Simulation summary

With AM05, we obtain for Hg replacing Tl in cesium thallium arsenide Cs2TlAs (P21/m) (dopant: Hg, 12.5%) (remark: doubtful) a net magnetic moment of the simulation cell (spin only) of 0.000 μB and a maximum local spin moment of 0.000 μB.